First-principles data

We ran r2SCAN on Ru2CaO6 (P-31m, No. 162) and found that its formation enthalpy is -1.6 eV/atom.
When TiMoPtAl5 (Pmm2) is calculated with AM05, the near-Fermi-level density of states (DOS, window half-width ≈ 0.2 eV) is 0.570 states/eV per atom.
We ran r2SCAN+D3(BJ) on BiF3 (bismuth fluoride) (Cmcm, No. 63) and found that its lowest zone-centre optic mode frequency (negative when imaginary) is 33.66 cm⁻¹.
When ZnCoMn2 (P4mm, No. 99) (under biaxial strain of +1.5% in the (100) plane, other dimensions fixed) is calculated with PET-OMat-S (machine-learned potential), the lowest zone-centre optic mode frequency (negative when imaginary) is 123.7 cm⁻¹.
We ran BEEF-vdW on Ni2Mn (C2/m, No. 12) (remark: not the ground state; doubtful: it includes the strain energy of another functional's geometry) and found that its formation enthalpy is -0.1 eV/atom.
When LaCl2I (R-3m, No. 166) is calculated with PET-OMAD-S+D3(BJ) (machine-learned potential), the compression modulus is 46 GPa.
When SrLiAs (P-6m2, No. 187) is calculated with PET-OMat-S (machine-learned potential) (remark: without LO-TO splitting), the highest phonon wavenumber at q = 0 (without LO–TO splitting) is 387 cm⁻¹.
When AlLuIn2Se6 (R3, No. 146) is calculated with PBEsol, the computed E_gap is 0.8 eV.
When SnCu2STeSe (P2_1, No. 4) is calculated with PBE0-1/3+SOC, the average volume per atom is 24 A^3/atom.
When LiSi2P3 (Imm2, No. 44) (sheared by +0.75% between the [001] and [100] axes) is calculated with SevenNet-l3i5 (machine-learned potential), the E_strained − E_unstrained is 0.126 meV/atom and the shear component of the stress tensor is 0.282 GPa.
When AlScN2 (P-4m2, No. 115) (ε_biax = -1% in the (001) plane) is calculated with PBEsol (remark: without LO-TO splitting), the highest phonon wavenumber at q = 0 (without LO–TO splitting) is 665 cm⁻¹.
We ran r2SCAN on CuRhCa2N (P4/mmm, No. 123) and found that its computed E_gap is 0.0 eV.